MnIn₁₆GeAs₆Se₃₆ (No. 1) by r2SCAN+rVV10 -> E_form -0.49 eV/atom
BaPt₂In₂ (No. 139) by DFT (r2SCAN) -> E_form -0.79 eV/atom
YAl₃C₃ (No. 160) by hybrid DFT (HSE06) -> calculated energy band gap 1.26 eV
BaO (No. 194) by hybrid DFT (HSE06) -> calculated energy band gap 3.68 eV [measured: BaO (Fm-3m): band gap = 4.2 eV (single crystal)]
MgO (No. 225) by the study of doping limits (r2SCAN, against HSE06's band edges) -> p-type doping limit above the VBM 0.13 eV, n-type doping limit (E_CBM − EF) 0.51 eV
Y3Co8Ge (P63/mmc), compare: mixture by DFT-PBEsol -> electronic band gap from the PBE functional revised for solids (PBEsol) 0.00 eV
MnGa₃Nb₁₂O₃₅F (No. 1), (1 1 0) surface by DFT (r2SCAN) -> surface energy σ 0.66 J/m2
Ca2CuGa3P4 (R3m) by DD-r2SCANH with spin-orbit coupling -> DD-r2SCANH minimum direct gap minus fundamental gap 0.48 eV
HfTaMoC₃ (No. 160) by a learned potential, on a structure that the potential relaxed and DFT didn't -> volume after relaxation with a machine-learning interatomic potential instead of DFT 11.08 Å³ per atom, formation energy from a machine-learning potential on its own relaxed structure without DFT relaxation -0.598 eV/atom, MLIP energy above competing phases (MLIP-relaxed structure, no DFT relaxation) 105 meV/atom
CsScTe₄ (No. 125) by r2SCAN+rVV10 -> E_form -0.99 eV/atom
SiO₂ (No. 12), neutral vacancy on the O sublattice by DFT (r2SCAN) -> formation energy of a vacancy of the most electronegative species 5.65 eV, change in total supercell magnetisation on introducing a vacancy 0.00 μB
Be₃SiPS₂Cl₃ (No. 24) by hybrid DFT (HSE06) -> calculated smallest direct gap 3.94 eV
Sr2Ir3O8 (P4132) by r2SCAN+rVV10 -> shear modulus 44 GPa, Young's modulus of elasticity 115 GPa
Pb₂BiTe₃I (No. 160) by r2SCAN+rVV10 -> ρ 7.34 g cm⁻³, crystal binding energy relative to isolated atoms 2.94 eV/atom
CsB₃H (No. 139) by r2SCAN+rVV10 -> average surface energy γ_avg of the Wulff particle 0.33 J/m2, fraction of the Wulff shape covered by the predominant {hkl} family 73 %, equilibrium morphology flatness 8.25, elongation of the Wulff polyhedron 1, Wulff shape sphericity Ψ 0.49
Zn₄O(BO₃)₂ (No. 210) by DFT (r2SCAN) -> ρ 4.59 g cm⁻³, decomposition energy (negative if stable) 126 meV/atom, crystal binding energy relative to isolated atoms 4.84 eV/atom
AgSb₂O₆ (No. 15) by hybrid DFT (HSE06) -> calculated smallest direct gap 2.00 eV
SmCoO₃ (No. 167), no spin by r2SCAN+U -> E_form -2.53 eV/atom
Pb₂V₂O₇ (No. 12) by DFT (r2SCAN) -> ρ 5.84 g cm⁻³, decomposition energy (negative if stable) 6 meV/atom, crystal binding energy relative to isolated atoms 5.36 eV/atom [measured: Pb2V2O7 (chervetite, P21/c): density = 6.31 g/cm³ (measured specific gravity)]
Ra₂Ba₂O(O₂)₃ (No. 129) by hybrid DFT (HSE06) -> E_form -1.93 eV/atom
La3RhC4 (C2/m), (111) surface by DFT (r2SCAN) -> work function 2.70 eV
RbGa₃O₅ (No. 33) by hybrid DFT (HSE06) -> calculated energy band gap 3.98 eV
SrY₂Al₈C₈ (No. 10) by DFT (r2SCAN) -> ρ 3.61 g cm⁻³, decomposition energy (negative if stable) 73 meV/atom, crystal binding energy relative to isolated atoms 5.55 eV/atom
HfSi₂₃O₄₈ (No. 12) by r2SCAN0 -> calculated energy band gap 7.56 eV
Ir₃Sb₂Te₆ (No. 148) by DFT (r2SCAN) -> E_form -0.30 eV/atom
LiCu2Mg2Be2Al3S10 (P21) by hybrid DFT (HSE06) -> calculated energy band gap 4.02 eV
W₅N₆ (No. 193), (0001) surface by r2SCAN+rVV10 -> surface energy σ 2.93 J/m2
Na₂W₂O₇ (No. 51) by DFT (r2SCAN) -> E_form -2.02 eV/atom [measured: Na2W2O7 (Cmce): formation enthalpy = -2485 kJ/mol]
SrSn2Bi (R-3m), (20-25) surface by r2SCAN+rVV10 -> surface energy σ 0.56 J/m2
KNbSe₂ (No. 8), (0 1 0) surface by r2SCAN+rVV10 -> IP 3.37 eV
Ta₂MnAl₃ (No. 194) by DFT (r2SCAN) -> E_form -0.36 eV/atom
Ca₈MgCd₃As₄Te₆ (No. 164) by r2SCAN+rVV10 -> ρ 4.70 g cm⁻³, decomposition energy (negative if stable) 2 meV/atom, crystal binding energy relative to isolated atoms 3.74 eV/atom